DFT results

We ran ωB97X-D3(BJ) on an intermediate of the gas-phase ligand exchange Mo((CH3)3CN)2(N(CH3)2)2 + AlH3 → MoH((CH3)3CN)2(N(CH3)2) + AlH2(N(CH3)2) (S = 0, new bonds formed and old bonds not yet broken) and found that its Al-N distance (bond that the reaction forms) is 1.91 Å and its Al-N Mayer bond order (bond that the reaction forms) is 0.66.
We ran B3LYP-D4/C-PCM on the first transition state in the aqueous cleavage of the Al-N bond of Al(OH)2(H2O)-NH2 (a cluster model of AlN) by HBr (3 further explicit waters, etchant at 1 mol/L, its parts already together, a path on which the metal first binds the new group; at this point: Al-Br forms and H transfer) and found that its Al-N distance (bond to the leaving group) is 1.935 Å, its magnitude of the imaginary frequency is 474 cm-1, its Al-Br distance (forming bond) is 3.424 Å and its angle between the forming bond and the bond to the leaving group is 75 degrees.
When an intermediate of the gas-phase ligand exchange Co(Me-amd)2 + Al(CH3)3 → Co(Me-amd)(CH3) + Al(Me-amd)(CH3)2 (quartet, with both the old and the new bonds; Me-amd: N,N'-dimethylacetamidinate) is calculated with ωB97X-D3(BJ), the Al-N distance (bond that the reaction forms) is 1.91 Å and the Al-N Mayer bond order (bond that the reaction forms) is 0.71.
When TS2 of the aqueous AlF₂(H₂O)-NHAl(OH)₂(H₂O) + F⁻ reaction (Al–N cleavage, cluster model of AlN) (3 further explicit waters, etchant at 1 mol/L, a path on which the metal first binds the new group; at this point: Al-N breaks) is calculated with B3LYP-D4/C-PCM, the Al-N distance (bond to the leaving group) is 3.167 Å and the magnitude of the imaginary frequency is 108 cm-1.